Li₃RhIn₂ in P6̄2m, no. 189 by DFT-r2SCAN -> crystallographic density D_x 5.79 g/cm3, DOS at E_F 0.327 per eV per atom
Li₂Sc₃Pd₃ in P4mm, no. 99 by DFT-PBE -> crystallographic density D_x 5.34 g/cm3, energy relative to competing phases 50 meV atom⁻¹, cohesive energy of the solid 3.96 eV per atom, DOS at E_F 0.55 per eV per atom
sodium scandium tetrafluoride in I4₁/amd, no. 141 by DFT-r2SCAN -> crystallographic density D_x 3.50 g/cm3, cohesive energy of the solid 5.25 eV per atom
CaZnF₄ in I4₁/a, no. 88 by DFT-PBE -> crystallographic density D_x 3.76 g/cm3, energy relative to competing phases 2 meV atom⁻¹, cohesive energy of the solid 4.38 eV per atom
Na₂TiSbO₅F in Pc, no. 7 by DFT-r2SCAN -> crystallographic density D_x 4.66 g/cm3, energy relative to competing phases 35 meV atom⁻¹, cohesive energy of the solid 4.89 eV per atom
YSb2O4Cl in P4/mmm by DFT-r2SCAN -> crystallographic density D_x 5.73 g/cm3, cohesive energy of the solid 4.94 eV per atom
Cu3PtTe2I3 in P-3m1 by r2SCAN+rVV10 -> crystallographic density D_x 6.99 g/cm3, energy relative to competing phases 13 meV atom⁻¹, cohesive energy of the solid 3.36 eV per atom
Ti₂TcGa in P4/mmm, no. 123 by DFT-r2SCAN -> crystallographic density D_x 7.21 g/cm3, energy relative to competing phases -25 meV atom⁻¹, cohesive energy of the solid 5.24 eV per atom, DOS at E_F 0.33 per eV per atom
Chevrel-phase GdMo₆Se₈ by DFT-r2SCAN -> crystallographic density D_x 7.29 g/cm3, energy relative to competing phases 2 meV atom⁻¹, cohesive energy of the solid 4.71 eV per atom, DOS at E_F 0.54 per eV per atom
K₃Ir₂O₇ in I4/mmm, no. 139 by DFT-r2SCAN -> crystallographic density D_x 6.29 g/cm3, cohesive energy of the solid 4.23 eV per atom, DOS at E_F 0.252 per eV per atom
Rb₂Al₂H₃ in C2/m, no. 12 by DFT-r2SCAN -> crystallographic density D_x 2.40 g/cm3, energy relative to competing phases 34 meV atom⁻¹, cohesive energy of the solid 2.42 eV per atom
EuBe₃Al₂O₇ in R3m, no. 160 by DFT-r2SCAN -> crystallographic density D_x 4.93 g/cm3, energy relative to competing phases 18 meV atom⁻¹, cohesive energy of the solid 6.25 eV per atom